First-principles data

Heusler MnRu₂Sb, iron atom occupying a manganese lattice site (FeMn), 1 out of 8 | DFT-LDA | substitutional energy 0.31 eV
trigonal Hf1 Se8 Te2 Ti4 (P3̄m1, No. 164), zirconium atom occupying a titanium lattice site (ZrTi) (site 1 of 2), 1 out of 12 | rVV10 | substitutional energy -0.64 eV
orthorhombic Hf3 Se1 (Cmcm, No. 63), niobium atom occupying a hafnium lattice site (NbHf) (15-fold site), 1 out of 18 | DFT (PBEsol) | substitutional energy 0.74 eV
monoclinic Cd1 I4 Pb1 (C2/m, No. 12), bismuth atom occupying a cadmium lattice site (BiCd), 1 out of 6 | vdW-DF-cx (remark: doubtful) | substitutional energy 1.52 eV
monoclinic Nb1 Sb4 V1 (Cm, No. 8), tantalum atom occupying a niobium lattice site (Ta_Nb), 1 out of 6 | PET-OMAD-S (machine-learned potential) | substitutional energy 0.41 eV
tetragonal Be1 O1 (P4₂/mnm, No. 136), hydrogen atom occupying an oxygen lattice site (HO), 1 out of 32 | MACE-MPA-0+D3(BJ) (machine-learned potential) | substitutional energy 5.74 eV
tetragonal Co1 In5 La1 (P4/mmm, No. 123), manganese atom occupying a cobalt lattice site (MnCo), 1 out of 4 | r2SCAN+rVV10 (remark: doubtful: it includes the strain energy of another functional's geometry) | substitutional energy -0.25 eV
tetragonal Nb1 Ru6 Ta1 (I4/mmm, No. 139), lead atom occupying a tantalum lattice site (PbTa), 1 out of 4 | DFT (r2SCAN) | substitutional energy 3.01 eV